Y4GaN5 [No. 31]
functional: DFT-r2SCAN
formation energy per atom: -1.6 eV per atom

Sc2NiZn16 [No. 160]
functional: DFT-r2SCAN
formation energy per atom: -0.2 eV per atom

In2SiS5 [No. 194]
functional: r2SCAN+rVV10
formation energy per atom: -0.5 eV per atom

Be2GeON2 [No. 5]
functional: DFT-r2SCAN
formation energy per atom: -1.5 eV per atom